| formula | theory | formation energy per atom [eV atom⁻¹] |
|---|---|---|
| cubic potassium cesium antimonide | r²SCAN+rVV10 | -0.59 |